* AgScCaTe3 [No. 63]: DFT-PBEsol density 6.009 g/cm³, mean distance to the nearest neighbour 2.836 Å, lattice constant a 4.173 Å, lattice constant b 14.01 Å, lattice constant c 10.88 Å, mean distance from the Ca site to its 10 nearest neighbours 3.385 Å
* CaPb4Te5 [No. 166]: DFT (r2SCAN) density 7.240 g/cm³, mean distance to the nearest neighbour 3.249 Å, lattice constant a 4.603 Å, lattice constant c 56.51 Å, mean distance from the Pb site to its 6 nearest neighbours 3.268 Å
* SiSb2Te4 [R3m], R3m order with 10% unlike pairs: r²SCAN+rVV10 density 6.247 g/cm³, mean distance to the nearest neighbour 2.965 Å, lattice constant a 4.224 Å, lattice constant c 80.73 Å
* InAg4Ba2Ge3 [No. 115]: DFT (r2SCAN) density 7.208 g/cm³, mean distance to the nearest neighbour 2.860 Å, lattice constant a 4.621 Å, lattice constant c 11.21 Å, mean distance from the Ge site to its first shell of neighbours 2.716 Å